DFT results

- clean Al(111) surface after addition of 10.9 Cl/nm², recoil ejection of AlCl2 from the surface, one trajectory at 0 K in a 0.83 nm² cell, AlCl2 recoiling as a unit along the outward normal with 3.154 eV, with 2 Al-Cl bonds to the surface and Al 1.96 Å under the highest atom, departing fragment: kicked atoms with clinging ligands, less any broken away: r2SCAN molecular dynamics rise of the leaving fragment at t = 22.43 fs 0.54 Å, rise of the leaving fragment at t = 47.59 fs 1.02 Å, rise of the leaving fragment at t = 89.82 fs 1.52 Å, rise of the leaving fragment at t = 179.43 fs 2.01 Å, rise of the leaving fragment at t = 315.78 fs 2.51 Å, rise of the leaving fragment at t = 494.98 fs 3.01 Å
- a-HfO2 with an areal OH density of 6.7 nm⁻², recoil ejection of Hf(OH) from the surface, one trajectory at 0 K in a 1.19 nm² cell, Hf(OH) recoiling as a unit along the outward normal with 21.96 eV, with 5 Hf-O bonds to the surface and Hf 3.64 Å under the highest atom, departing fragment: kicked atoms with clinging ligands, less any broken away: r2SCAN molecular dynamics (remark: may be off, as the trajectory didn't conserve energy well; a learned potential made the glass) rise of the leaving fragment at t = 11.8 fs 0.54 Å, rise of the leaving fragment at t = 23.8 fs 1.05 Å, rise of the leaving fragment at t = 35.8 fs 1.52 Å, rise of the leaving fragment at t = 50.8 fs 2.03 Å, rise of the leaving fragment at t = 65.8 fs 2.50 Å, rise of the leaving fragment at t = 83.31 fs 3.02 Å
- surface formed when 10.2 Br atoms per nm² are added to clean Si(100) with p(2×2) dimer buckling, recoil ejection of Br from the surface, kick along the outward normal to the Br atom, which has 1 Br-Si bond to the surface and is outermost, 1.18 nm² cell at 0 K, one trajectory after a recoil of 3.014 eV, the departing fragment being the kicked atoms with any ligands that hung on them, less any that have broken away: r2SCAN molecular dynamics rise of the leaving fragment at t = 375.07 fs 3.52 Å
- clean Cu(111) surface after addition of 27.3 H/nm², recoil ejection of Cu from the surface, kick along the outward normal to the Cu atom, which has 9 Cu-Cu and 4 Cu-H bonds to the surface and lies 0.98 Å below the highest atom, 0.66 nm² cell at 0 K, one trajectory after a recoil of 6.027 eV, the departing fragment being the kicked atoms with any ligands that hung on them, less any that have broken away: r2SCAN molecular dynamics (remark: may be off, as the trajectory didn't conserve energy well) rise of the leaving fragment at t = 104.25 fs 3.51 Å, rise of the leaving fragment at t = 129.84 fs 4.00 Å, rise of the leaving fragment at t = 161.63 fs 4.52 Å, rise of the leaving fragment at t = 194.51 fs 5.02 Å, rise of the leaving fragment at t = 229.21 fs 5.51 Å
- initially bare Mo(110), then modified (added S: 1.2 per nm²), recoil ejection of MoS from the surface, kick along the outward normal to the group MoS as a whole with ligands that it shared with its neighbours, which has 10 Mo-Mo and 3 S-Mo bonds to the surface and whose Mo lies 1.66 Å below the highest atom, 0.84 nm² cell at 0 K, one trajectory after a recoil of 10.77 eV, the departing fragment being the kicked atoms with any ligands that hung on them, less any that have broken away: r2SCAN molecular dynamics rise of the leaving fragment at t = 14.31 fs 0.56 Å, rise of the leaving fragment at t = 28.76 fs 1.05 Å, rise of the leaving fragment at t = 47.12 fs 1.56 Å, rise of the leaving fragment at t = 69.28 fs 2.05 Å, rise of the leaving fragment at t = 101.69 fs 2.53 Å, rise of the leaving fragment at t = 169.54 fs 3.04 Å
- pristine monoclinic ZrO2(-111), recoil ejection of Zr from the surface, kick along the outward normal to the Zr atom, which has 6 Zr-O bonds to the surface and lies 0.90 Å below the highest atom, 1.33 nm² cell at 0 K, one trajectory after a recoil of 18.23 eV, the departing fragment being the kicked atoms with any ligands that hung on them, less any that have broken away: r2SCAN molecular dynamics rise of the leaving fragment at t = 104.51 fs 3.51 Å, rise of the leaving fragment at t = 140.74 fs 4.02 Å, rise of the leaving fragment at t = 179.33 fs 4.51 Å, rise of the leaving fragment at t = 222.34 fs 5.04 Å